Simulation summary

Within vdW-DF2, Sc6Al2O in Fm-3m is found to have an average volume per atom of 20 Å³ per atom.